Within DFT (r2SCAN), C at the Σ3 (112)[1-10] symmetric tilt grain boundary (coherent twin) in bcc W (interstitial, 1.36 solute atoms per nm²) is found to have a shortest carbon-tungsten distance of 2.04 angstrom, a Bader-analysis charge state of the carbon solute (negative = electrons gained) of -1.73 e and an additional expansion perpendicular to the boundary plane vs. the clean boundary of 0.06 angstrom.